When K4FrI5 (Immm) is calculated with r2SCAN+rVV10, the K 3p PDOS per atom integrated over occupied states is 6.0, the centre of gravity of the occupied K 3p states with respect to the top of the valence band is -12.37 eV, the I 5p PDOS per atom integrated over occupied states is 5.7 and the centre of gravity of the occupied I 5p states with respect to the top of the valence band is -0.54 eV. We ran r²SCAN on Al4Pd4Mg5 (I4/m) and found that its elastic stiffness C11 is 115 GPa, its elastic stiffness C12 is 58.6 GPa, its elastic stiffness C13 is 83.7 GPa, its elastic stiffness C33 is 97.1 GPa, its elastic stiffness C44 is 60.3 GPa and its elastic stiffness C66 is 39.2 GPa. We ran r²SCAN on pyrite FeS2 (Pa-3) and found that its electron DOS mass mde is 0.44 mₑ, its 300 K effective density of conduction-band states NC is 7.4e+18 cm⁻³, its energy difference between the first and second conduction bands is 0.99 eV, its valence-band hole effective mass is 8.2 mₑ, its mh* (DOS) is 24 mₑ and its 300 K effective density of valence-band states NV is 2.9e+21 cm⁻³. When ScRh6Ir (Fm-3m) is calculated with HSE06, the computed bandgap is 0.00 eV.